marcasite iron ditelluride, Co_Fe center, doped with 12.5% cobalt by PBE (remark: doubtful) -> density of states within about 0.4 eV of the Fermi level 0.387 states/eV per atom
C1 Ge5 Si2 (space group #156), v_Ge^0 center (site 3 of 5), 32 atoms per supercell by GFN1-xTB (tight binding) -> density of states within about 0.4 eV of the Fermi level 0.267 states/eV per atom
ordered Hf0.5Zr0.5H2 (space group #74), Ti_Zr center (site 2 of 2), substitution level 1/4 by r²SCAN -> density of states within about 0.4 eV of the Fermi level 0.230 states/eV per atom
Br1 C2 I1 La2, two-dimensional crystal by r²SCAN -> density of states within about 0.4 eV of the Fermi level 0.256 states/eV per atom
Nb2 Pd1 S6, v_S^0 center (site 2 of 3) in a sheet, 27 atoms per supercell by PBEsol (remark: doubtful: the average over energy may be far from the value at the Fermi level itself, and can even change the other way) -> density of states within about 0.4 eV of the Fermi level 0.236 states/eV per atom
Hf3ZnN (space group Cmcm) by LDA -> density of states within about 0.4 eV of the Fermi level 0.612 states/eV per atom
Al2 Mg1 (space group #164), Al_Mg^0 center, 27 atoms per supercell by r²SCAN (remark: doubtful) -> density of states within about 0.4 eV of the Fermi level 0.349 states/eV per atom
tantalum monophosphide (space group #187), -1.2% biaxial strain in the (0001) plane by WC -> density of states within about 0.4 eV of the Fermi level 0.176 states/eV per atom
In2AsSb (space group P4mm), Ge substituting for As (site 1 of 4), 1 in 8 by PBE -> density of states within about 0.4 eV of the Fermi level 0.408 states/eV per atom
CoIr (space group P4/nmm), Mn substituting for Ir (next to 4 Co and 8 Ir), 6.25% Mn by PBE -> density of states within about 0.4 eV of the Fermi level 1.195 states/eV per atom, spin polarisation near the Fermi level -31.63 %, net spin moment of the cell 30.31 μB, largest spin moment on one atom 3.145 μB
ordered Hf0.5Ti0.5N (space group #156), O_N center (site 4 of 6), doped with 16.7% oxygen by PBE -> density of states within about 0.4 eV of the Fermi level 0.382 states/eV per atom
Al2 I1 La2 (space group #194), S_I center, doped with 25% sulfur by revPBE+D3(BJ) -> density of states within about 0.4 eV of the Fermi level 0.495 states/eV per atom
C3 Hf1 Nb1 Ta1 (space group #156), Ti_Nb center, substitution level 1/4 by PBE -> density of states within about 0.4 eV of the Fermi level 0.281 states/eV per atom
Fe1 Mn1 Ni6 (space group #225) by LDA -> density of states within about 0.4 eV of the Fermi level 0.994 states/eV per atom, spin polarisation near the Fermi level -14.52 %, largest spin moment on one atom 2.962 μB
Hf1 Nb1 O8 W2 (space group #10) by r²SCAN -> density of states within about 0.4 eV of the Fermi level 0.419 states/eV per atom
Ti3Al5 (space group Pmmm) by PBE -> density of states within about 0.4 eV of the Fermi level 0.593 states/eV per atom